Computed values

- Sn2As3O10 [Cm, monoclinic]: DFT-LDA density of states within about 0.4 eV of the Fermi level 0.194 states/eV per atom
- wurtzite CdSe [P63mc], +6.75% shear strain between [0001] and [11-20]: HSE06 hybrid DFT electron effective mass 0.11 m_e [experiment: unstrained CdSe (wurtzite, P63mc): electron mass 0.13 m_e (300 K)]
- Sr2La2NiW2O12 [R-3m, rhombohedral], under an applied pressure of 20 GPa: r2SCAN meta-GGA volume 11.3 Å³/atom
- Fe2Co3PtNi2 [Cmmm, orthorhombic]: r2SCAN meta-GGA volume 11.7 Å³/atom
- MnIr2Sn [Fm-3m, cubic], cell parameters taken from MnIr2Ga: DFT-LDA density of states within about 0.2 eV of the Fermi level 0.822 states/eV per atom, mean Fermi velocity 2.568 10⁵ m/s, spin polarisation near the Fermi level -38.19 %, largest spin moment on one atom 3.423 μB
- Mg3SnSe2Te2 [R3m], +1.2% biaxial strain in the (11-20) plane: DFT (PBEsol) (remark: doubtful: the gap is so narrow that the bands may be inverted) electron effective mass 0.24 m_e
- CdMnSSe [Pmm2, orthorhombic], ferromagnetic (010) planes stacked antiferromagnetically: r2SCAN meta-GGA (remark: doubtful: it includes the strain energy of another functional's geometry) energy relative to the ferromagnetic start -61.74 meV per Mn atom
- CaWMnP2 [I-4m2]: PET-OMat-S (machine-learned potential) (remark: doubtful: it relaxed to a cell whose proportions differ from the given one's by over 8%) elastic constant C44 29.16 GPa, Poisson's ratio (Hill average) 0.337
- Cr5Fe [Cmmm, orthorhombic]: r2SCAN meta-GGA (remark: doubtful: two programs disagree under PBEsol) density of states within about 0.2 eV of the Fermi level 0.200 states/eV per atom, largest spin moment on one atom 2.515 μB
- Au2HgSiS2Se2 [Fmm2, orthorhombic]: DFT (PBEsol) volume 23.4 Å³/atom
- YAlO3 [Pnma, orthorhombic], +1% (001) biaxial strain: DFT (PBEsol) hole mass (harmonic mean over directions) 1.114 m_e, energy relative to the unstrained cell 2.051 meV/atom, mean in-plane stress, positive in tension 3.485 GPa
- Mn2NiIn3 [P4/mmm, tetragonal]: MACE-MPA-0 (machine-learned potential) lowest optical phonon at the zone centre (negative if imaginary) 65.25 cm⁻¹